Computed values

## orthorhombic CaO$_{2}$ (Immm), conduction-band electrons
r2SCAN + SOC results
peak τ-scaled power factor σS²/τ at 300 K under the constraint abs(S) ≥ 100 μV K⁻¹: 17 ×10¹⁰ W/(m K² s)

## cubic YbMgNiH$_{4}$ (P2$_{1}$3), conduction-band electrons
r2SCAN + SOC results
remark: The undoped crystal's own electrons and holes change the coefficient by 10 μV/K or more up to 10¹⁸ per cm³ at 300 K, up to 10²⁰ at 600 K and up to 10²¹ at 900 K, and the second set's often at heavier doping and lower temperature too. Those values hang on the gap, and on giving electrons and holes the same relaxation time. r2SCAN usually makes a gap too narrow. HSE06 gives these bands a gap of 1.86 eV
(S²σ/τ)_max at T = 300 K: 31 ×10¹⁰ W/(m K² s)
(S²σ/τ)_max at T = 600 K: 45 ×10¹⁰ W/(m K² s)
(S²σ/τ)_max at T = 900 K: 50 ×10¹⁰ W/(m K² s)

## 3R-MoSeS (R3m), conduction-band electrons
r2SCAN + SOC results
remark: The undoped crystal's own electrons and holes change the coefficient by 10 μV/K or more up to 10¹⁸ per cm³ at 900 K, and the second set's often at heavier doping and lower temperature too. Those values hang on the gap, and on giving electrons and holes the same relaxation time. r2SCAN usually makes a gap too narrow. HSE06 gives these bands a gap of 1.34 eV
(S²σ/τ)_max at T = 300 K: 34 ×10¹⁰ W/(m K² s)
(S²σ/τ)_max at T = 600 K: 78 ×10¹⁰ W/(m K² s)
(S²σ/τ)_max at T = 900 K: 110 ×10¹⁰ W/(m K² s)

## monoclinic NH$_{4}$VO$_{2}$(SO$_{4}$)·3H$_{2}$O (P2$_{1}$), conduction-band electrons
HSE06 + SOC results
remark: The electrons are so heavy that they may hop rather than move in bands, which the calculation assumes
(S²σ/τ)_max at T = 300 K: 13 ×10¹⁰ W/(m K² s)
(S²σ/τ)_max at T = 600 K: 17 ×10¹⁰ W/(m K² s)
(S²σ/τ)_max at T = 900 K: 16 ×10¹⁰ W/(m K² s)

## InGaAl2O6 (C2/c), CB electrons
r2SCAN + SOC results
(S²σ/τ)_max at T = 300 K: 2.4 ×10¹⁰ W/(m K² s)
(S²σ/τ)_max at T = 600 K: 6.7 ×10¹⁰ W/(m K² s)
(S²σ/τ)_max at T = 900 K: 12 ×10¹⁰ W/(m K² s)

## corundum-type Ga$_{2}$O$_{3}$, hole transport
r2SCAN + SOC results
(S²σ/τ)_max at T = 300 K: 30 ×10¹⁰ W/(m K² s)
(S²σ/τ)_max at T = 600 K: 59 ×10¹⁰ W/(m K² s)
(S²σ/τ)_max at T = 900 K: 72 ×10¹⁰ W/(m K² s)

## rhombohedral ScNb$_{3}$(PO$_{4}$)$_{6}$ (R3), hole transport
r2SCAN + SOC results
remark: The holes are so heavy that they may hop rather than move in bands, which the calculation assumes
(S²σ/τ)_max at T = 300 K: 7.7 ×10¹⁰ W/(m K² s)
(S²σ/τ)_max at T = 600 K: 7.3 ×10¹⁰ W/(m K² s)
(S²σ/τ)_max at T = 900 K: 6.8 ×10¹⁰ W/(m K² s)

## tetragonal Sr$_{4}$Bi$_{2}$O (I4mm), conduction-band electrons
HSE06 + SOC results
(S²σ/τ)_max at T = 300 K: 4.1 ×10¹⁰ W/(m K² s)
(S²σ/τ)_max at T = 600 K: 15 ×10¹⁰ W/(m K² s)
(S²σ/τ)_max at T = 900 K: 29 ×10¹⁰ W/(m K² s)

## tetragonal Ag$_{3}$InGa$_{2}$Se$_{6}$ (I$\bar{4}$), conduction-band electrons
r2SCAN + SOC results
remark: The undoped crystal's own electrons and holes change the coefficient by 10 μV/K or more up to 10¹⁸ per cm³ at 900 K, and the second set's often at heavier doping and lower temperature too. Those values hang on the gap, and on giving electrons and holes the same relaxation time. r2SCAN usually makes a gap too narrow. HSE06 gives these bands a gap of 1.21 eV
(S²σ/τ)_max at T = 300 K: 1.2 ×10¹⁰ W/(m K² s)
(S²σ/τ)_max at T = 600 K: 3.2 ×10¹⁰ W/(m K² s)
(S²σ/τ)_max at T = 900 K: 5.8 ×10¹⁰ W/(m K² s)

## trigonal Th$_{2}$N$_{2}$S (P$\bar{3}$m1), hole transport
r2SCAN + SOC results
(S²σ/τ)_max at T = 300 K: 17 ×10¹⁰ W/(m K² s)
(S²σ/τ)_max at T = 600 K: 34 ×10¹⁰ W/(m K² s)
(S²σ/τ)_max at T = 900 K: 48 ×10¹⁰ W/(m K² s)

## orthorhombic Mg$_{2}$ZnSe$_{2}$S (Cmc2$_{1}$), hole transport
HSE06 + SOC results
(S²σ/τ)_max at T = 300 K: 6.8 ×10¹⁰ W/(m K² s)
(S²σ/τ)_max at T = 600 K: 19 ×10¹⁰ W/(m K² s)
(S²σ/τ)_max at T = 900 K: 31 ×10¹⁰ W/(m K² s)

## rhombohedral Zr$_{2}$Ru$_{3}$Sb$_{2}$ (R3m), hole transport
HSE06 + SOC results
peak τ-scaled power factor σS²/τ at 300 K under the constraint abs(S) ≥ 100 μV K⁻¹: 7.1 ×10¹⁰ W/(m K² s)